DFT results

According to revTPSS, Ti3VC2N2 (C2/m) has a mean density of states in a window of roughly ±0.4 eV centred on E<sub>F</sub> of 0.399 states/eV per atom.